With r2SCAN+rVV10, we obtain for a (1 1 1)-oriented surface of monoclinic Nb₃W₂Si₃C (C2/m) an electron work function of 4.15 eV.